{"compound": "Si(111), with one H on each top Si atom", "system": "etch step (*Si)3Si• + COF2(g) → (*Si)3SiF + COF(g) (the dangling bond taking F from COF2), 1.15 nm² cell", "method": "transition-state theory on RPBE//r2SCAN+rVV10", "remark": "r2SCAN+rVV10 missed its lab check on barriers; a lower path may exist; semilocal DFT tends to lower or remove radicals' barriers", "log10 reaction rate (s⁻¹ per free site, from gas, 1 Torr, 25 °C)": -15.7, "log10 reaction rate (s⁻¹ per free site, from gas, 1 Torr, 250 °C)": -7.7, "log10 reaction rate (s⁻¹ per free site, from gas, 1 Torr, 600 °C)": -3.2}